HSE06 + SOC run on Ga3VO7 (R3m), holes finished: thermopower at 900 K for a doping level of 1e+18 cm⁻³ = 830 μV/K, thermopower at 900 K for a doping level of 1e+19 cm⁻³ = 632 μV/K, thermopower at 900 K for a doping level of 1e+20 cm⁻³ = 434 μV/K, thermopower at 900 K for a doping level of 1e+21 cm⁻³ = 240 μV/K
r2SCAN+rVV10 run on CuAuIn2Se4 (I-42m) (remark: has imaginary modes; may be too low, without LO-TO splitting) finished: max. phonon frequency = 227 cm⁻¹
HSE06 run on YFeF5 (C2/c) finished: ε∞ = 2.14, refr. index = 1.46, refractive index anisotropy (Δn) = 0.013, below-gap reflectance = 0.035, electronic contribution to the polarizability = 6.91 Å³ per formula unit
HSE06 + SOC run on antifluorite Rb2Te (Fm-3m), electrons finished: thermopower at 300 K for a doping level of 1e+18 cm⁻³ = -344 μV/K, thermopower at 300 K for a doping level of 1e+19 cm⁻³ = -160 μV/K, thermopower at 300 K for a doping level of 1e+20 cm⁻³ = -44 μV/K
r2SCAN + SOC run on K₂LiAlH₆ (R3̄m), holes in the valence band finished: thermopower at 600 K for a doping level of 1e+18 cm⁻³ = 671 μV/K, thermopower at 600 K for a doping level of 1e+19 cm⁻³ = 473 μV/K, thermopower at 600 K for a doping level of 1e+20 cm⁻³ = 279 μV/K, thermopower at 600 K for a doping level of 1e+21 cm⁻³ = 113 μV/K
r²SCAN run on Ca₇H₁₂Cl₂ (P6̄) (remark: signs depend on the cell's orientation) finished: ionic contribution to the electro-optic coefficient r22 = 0.13 pm/V, ionic contribution to the electro-optic coefficient r11 = -0.01 pm/V
r²SCAN run on ZrSnO₄ (C2/c), at 300 K finished: a-axis lattice thermal conductivity of a single 100 nm grain = 5.7 W m⁻¹ K⁻¹, κL along b in a single 100 nm grain = 3.4 W m⁻¹ K⁻¹, c-axis lattice thermal conductivity of a single 100 nm grain = 4.8 W m⁻¹ K⁻¹
HSE06 + SOC run on Sb₄O₅Cl₂ (P2₁/c), electron transport finished: thermopower at 600 K for a doping level of 1e+18 cm⁻³ = -627 μV/K, thermopower at 600 K for a doping level of 1e+19 cm⁻³ = -430 μV/K, thermopower at 600 K for a doping level of 1e+20 cm⁻³ = -242 μV/K, thermopower at 600 K for a doping level of 1e+21 cm⁻³ = -99 μV/K
r²SCAN run on Sr₃LaRhO₆ (R3̄c) finished: max. phonon frequency = 565 cm⁻¹, frequency of the highest longitudinal optical (LO) mode at the Γ point = 565 cm⁻¹, mean phonon frequency = 271 cm⁻¹, Debye temperature θD from the average phonon frequency = 520 K, largest frequency gap in the phonon band structure = 0 cm⁻¹, zero-point energy (ZPE) = 50.4 meV atom⁻¹
r²SCAN run on Zr2Ga (I4/mcm) finished: temperature coefficient of resistance (TCR) at 300 K = 0.36 % per K, ρ(77 K) = 6.4 micro-ohm cm, 8 nm wire resistivity at 300 K along the best of three axes = 33 micro-ohm cm, current-weighted MFP at 300 K = 3.4 nm, τ_Drude (300 K) = 7.5 fs, electronic thermal conductivity LσT at 300 K (Wiedemann–Franz) = 19 W m⁻¹ K⁻¹
r2SCAN+U run on BiNi₂FeO₆ (R3), at 300 K finished: κL = 9.9 W m⁻¹ K⁻¹, isotope-pure lattice thermal conductivity (LTC) = 10 W m⁻¹ K⁻¹, lattice thermal conductivity κL for 100 nm grains = 4.9 W m⁻¹ K⁻¹, lattice thermal diffusivity = 3.3 mm²/s, CV/V = 2.98 MJ/(m³ K), heat-capacity-weighted anharmonic linewidth (% of frequency) = 1.5
r²SCAN run on R-niobium pentoxide (C2/m) finished: ε∞ = 4.71, lattice contribution to the static dielectric constant = 16.9, refr. index = 2.17, refractive index anisotropy (Δn) = 0.079, below-gap reflectance = 0.136, electronic contribution to the polarizability = 13.0 Å³ per formula unit; vs experiment: Nb2O5 (B, C2/c): refractive index = 2.64 (at 632.8 nm)